Ni8Au in I4/mmm by r²SCAN => D(E) averaged from about 0.4 eV below to about 0.4 eV above EF 1.182 states/eV per atom, electron spin polarization in an energy window around EF -75.61 %, largest local magnetic moment (spin contribution) 0.822 Bohr magnetons